Computed values

compound; case; theory; remark; result
amorphous form of InGaZnO₄; Zn atom (bonded to 5 O at 2.04 to 2.20 Å), defect-free, quenched sample 5; DFT-r2SCAN; "such values missed their lab check; a learned potential made the glass"; "nuclear quadrupole coupling constant C_Q of ⁶⁷Zn 11.1 MHz; asymmetry parameter of the nuclear quadrupole interaction 0.12"
compacted amorphous SiO₂; one Ar atom, at one cell's lowest site, centred 2.99 Å from the nearest atom of the undisturbed glass, closest contact Ar to O 3.03 Å; r²SCAN+rVV10; "not checked against measurements; the glass is a bond-switching model"; "gas insertion energy E_ins (w.r.t. the free gas, negative for binding) -0.15 eV; zero-point energy correction to the solution energy 0.02 eV"